## amorphous HfO$_2$ with 6.7 OH per 100 Å² of surface, reaction HfCl4 → HfCl3* + Cl* at a full inhibitor layer of FC6H4NH2 (bound by FC6H4NH2 + OH* → C6H5NF* + H2O; 3.3 per nm²), less one molecule per cell,, supercell area 1.19 nm², p$_{gas}$ = 10 Pa
transition-state theory on ωB97M-V//r2SCAN+rVV10 results
remark: not checked against measurements; one patch of a glass that a learned potential made; the product can fall back, so it assumes a further step that takes 1 s; with estimated vibrations
log10(net TOF / s⁻¹) at 150 °C, without competing reactions: -10.8
log10(net TOF / s⁻¹) at 250 °C, without competing reactions: -8.6
log10(net TOF / s⁻¹) at 350 °C, without competing reactions: -7.1

## methylated amorphous SiO2 (a model of SiOCH), with 2.8 Si-CH3 and 1.4 OH per nm², trihydrido(trimethylamine)aluminium adsorbed on a full inhibitor layer of (dimethylamino)trimethylsilane (bound by SiMe3(NMe2) + H* → SiC3H9* + C2H7N; 0.7 per nm²), 1.45 nm² cell
r2SCAN+rVV10 results
remark: not checked against measurements; one patch of a glass that a learned potential made; the slab may have a lower form
molecular adsorption energy, E(surface + molecule) − E(surface) − E(molecule): -0.53 eV

## clean Ru(0001) surface, tricarbonyl(trimethylenemethane)ruthenium adsorbed on a full inhibitor layer of pinacolborane (bound by HBpin → BC6H12O2* + ½ H2; 2.5 per nm²), supercell area 1.57 nm², p$_{gas}$ = 10 Pa
transition-state theory on rev-vdW-DF2//r2SCAN+rVV10 results
remark: not checked against measurements; with estimated vibrations
log10 θ$_{eq}$ of the intact molecule at 250 °C, neglecting reactions: -11.0

## bare TiN(100), reaction [C3H4F3S]* + Ru(tmm)(CO)3 → [C3H4F3S]Ru(tmm)(CO)2* + CO (Ru(tmm)(CO)3 = tricarbonyl(trimethylenemethane)ruthenium) at a full inhibitor layer of CF3C2H4SH (bound by CF3C2H4SH → C3H4SF3* + ½ H2; 5.6 per nm²), less one molecule per cell,, 1.78 nm² cell
optB88-vdW//r2SCAN+rVV10 results
remark: not checked against measurements; from a constrained structure, not a true saddle; its electronic state is in doubt
surface reaction barrier starting from the adsorbed state: 4.71 eV

## clean W(110) surface, reaction [C5H7O2]* + Hf(MeCp)2Me2 → Me* + [C5H7O2]Hf(MeCp)2Me* (Hf(MeCp)2Me2 = dimethylbis(methylcyclopentadienyl)hafnium) at a full inhibitor layer of acetylacetone (enol) (bound by Hacac → C5H7O2* + ½ H2; 2.7 per nm²), supercell area 1.48 nm², p$_{gas}$ = 10 Pa
transition-state theory on rev-vdW-DF2//r2SCAN+rVV10 results
remark: not checked against measurements; a higher saddle may lie on the way; an unconfirmed saddle; with estimated vibrations
log10 of the first-order rate constant for reaction of the adsorbed species, in s⁻¹, at 250 °C: -10.1

## clean Cu(111) surface, reaction Ru(dmpd)2 → Ru(dmpd)* + dmpd* (Ru(dmpd)2 = bis(2,4-dimethylpentadienyl)ruthenium) at a full inhibitor layer of butanethiol (bound by BuSH → C4H9S* + ½ H2; 6.1 per nm²), supercell area 1.48 nm², p$_{gas}$ = 10 Pa
transition-state theory on rev-vdW-DF2//r2SCAN+rVV10 results
remark: not checked against measurements; a surface atom is drawn up, over an unknown barrier; from a constrained structure, not a true saddle; the final products' energy is unknown; with estimated vibrations
log10(net TOF / s⁻¹) at 150 °C, without competing reactions: -46.0
log10(net TOF / s⁻¹) at 250 °C, without competing reactions: -37.4
log10(net TOF / s⁻¹) at 350 °C, without competing reactions: -31.5